Calculated properties

r2SCAN gives CoMnLaGe₂ in I-4m2 a volume of 18.4 Å^3/atom.

r2SCAN predicts that Zn₂NaK₃Ge₂ in Pm has a Vzz(Na) of 0.65 ×10²¹ V/m², a sodium electric field gradient (EFG) asymmetry parameter of 0.76, a Na quadrupolar coupling magnitude of 1.63 MHz, a maximum sodium nuclear quadrupole resonance (NQR) frequency of 0.891 MHz, a Vzz(Zn) of -13.9 ×10²¹ V/m² and a zinc electric field gradient (EFG) asymmetry parameter of 0.18.

r2SCAN predicts that Ca4PdAu2 in R-3m has an average Bader volume per Ca atom of 15.6 Å^3, an average Bader volume per Pd atom of 30.8 Å^3 and an average Bader volume per Au atom of 44.6 Å^3.

r²SCAN+rVV10 gives C₆H₁₄Cl₂CuN₆O₄ in P2₁/c a DOS effective mass md* of the conduction band of 11 m_e, an electron effective density of states (Nc) at 300 K of 9.6e+20 cm^-3, a splitting between the lowest CB and the next like-spin CB of 0.00 eV, a spin splitting between the conduction band edges of 2.92 eV, an effective mass of a hole (m*h) of 13 m_e and a hole density-of-states effective mass of 6.8 m_e.